Na3Rh3GeO8 in R-3m, no. 166 was studied in r2SCAN + SOC, where its valence spin splitting equals 0.00 meV, its valence spin splitting coefficient α equals 0.00 eV Å, its conduction spin splitting equals 0.00 meV and its conduction spin splitting coefficient α equals 0.00 eV Å. KClF6 in R-3, no. 148 was studied in r²SCAN, where its electron density of states mass equals 22 m_e, its effective density of conduction states at 300 K equals 2.7e+21 per cm³, its distance to the next conduction band equals 0.00 eV, its hole mass equals 6.5 m_e, its hole density of states mass equals 9.0 m_e and its effective density of valence states at 300 K equals 6.8e+20 per cm³.